ErMnSi (Pnma) by r2SCAN => volume 18.5 Å³/atom
L12 LaPd₃ by r2SCAN => energy of formation -0.82 eV/atom
SbB₃O₆ (C2, No. 5) by r2SCAN => shear modulus 40 GPa, Young's modulus 98 GPa
CoAl₅ (I4/mcm, No. 140) by r2SCAN => bulk modulus 110 GPa
CsLu2Cu3Se5 (Cmcm) by r2SCAN+rVV10 => energy of formation -1.27 eV/atom
ZnInGaO4 (R3m) by r2SCAN => energy of formation -1.88 eV/atom
BeAl₂SiN₄(110) surface (I4̄, No. 82) by r2SCAN (remark: may be polar) => surface energy 2.92 J/m2
CaTi(BO₃)₂ (R3̄, No. 148) by HSE06 under pressure (with r2SCAN's cells and pressures) => least direct HSE06 gap's slope with the logarithm of the volume -2.99 eV
In₂TeS₄ (I4/m, No. 87) by r2SCAN => net moment 0.00 μB/atom
zinc-blende aluminium phosphide (F4̄3m, No. 216) by HSE06 => calculated least direct gap 4.16 eV; vs experiment: smallest direct gap = 3.62 eV (zincblende, 300 K, excitonic gap, photoluminescence)
low-temperature LaIr₂Si₂ by r2SCAN => net moment 0.00 μB/atom
tetragonal silicon disulfide(101) surface (I4̄2d, No. 122) by r2SCAN+rVV10 => surface energy 0.89 J/m2
NaDyTi₂O₆ (Pmn2₁, No. 31) by r2SCAN+U => volume 11.0 Å³/atom
rock-salt SrO (Fm-3m) by r2SCAN => net moment 0.00 μB/atom
Ba₅Bi₃O (I4/mcm, No. 140) by r2SCAN+rVV10 => energy of formation -1.59 eV/atom
Ca2LaSbO6 (Pc), no spin by r2SCAN => volume 13.7 Å³/atom
iron(II) aluminate (FeAl₂O₄) (Imma, No. 74) by r2SCAN+U => density 4.29 g/cm³, energy above competing phases 73 meV/atom; vs experiment: FeAl2O4 (spinel, Fd-3m): density = 4.21 g/cm³
Y4Mg3Tl (R-3m), (11-23) surface by r2SCAN => surface energy 1.13 J/m2
SrLa3MgAlO8 (Amm2) by the RPA on the bulk modulus (on r2SCAN's orbitals) => bulk modulus by the RPA 156.1 GPa
HfVO₄ (P2/c, No. 13) by r2SCAN+U => largest atomic moment 0.78 μB, magnetisation 0.00 T, lead of parallel spins over the best other order -1 meV per magnetic atom
SrNi2As4 (Fddd) by r2SCAN => energy of formation -0.50 eV/atom
AgVI3 (Pnma) by r2SCAN (remark: the magnetic order is undecided) => largest atomic moment 2.69 μB, magnetisation 0.20 T, lead of parallel spins over the best other order 0.0 meV per magnetic atom
delafossite silver aluminum oxide(011̄2) surface (R3̄m, No. 166) by r2SCAN => surface energy 0.99 J/m2
Hg₂Mo₂O₇ (P1̄, No. 2) by r2SCAN => shear modulus 27 GPa, Young's modulus 67 GPa